First-principles data

crystal & space group & method & remark & enthalpy of formation [eV/atom] \\
\hline
Cd$_2$PbSeTe$_2$ & P3m1 & r2SCAN & - & -0.49 \\
AuGa3As2Se2 & P-4m2 & MACE-MPA-0 (machine-learned potential) & - & -0.33 \\
B3AlNP3 & Amm2 & GAM & - & -0.12 \\
AlCuRuZr & F$\bar{4}$3m & PBEsol & - & -0.43 \\
IrCs$_2$Br$_5$ & P4/mmm & revTPSS & doubtful: it includes the strain energy of another functional's geometry & -1.09 \\
Al$_3$InSe$_2$Te$_4$ & Imm2 & HSE06 & doubtful: it includes the strain energy of another functional's geometry & -0.18 \\
Pd$_2$RbCs$_3$H$_4$ & Amm2 & PBEsol & - & -0.24 \\
Ir$_3$Co$_3$Cr$_2$ & Fmmm & PET-OMat-S (machine-learned potential) & - & -0.08 \\
Hg$_3$Zn$_3$Se$_5$Te & C2/m & PET-MAD-S 1.6 (machine-learned potential) & - & -0.26 \\
ZrRh8 & I4/mmm & LAK & doubtful: it includes the strain energy of another functional's geometry & -0.24 \\
ScLu$_3$Ca$_2$O$_8$ & Cm & LDA & doubtful: it includes the strain energy of another functional's geometry & -3.74 \\
Zn$_2$Sn$_5$Se$_3$Te$_4$ & Imm2 & PET-MAD-S 1.6 (machine-learned potential) & - & -0.31 \\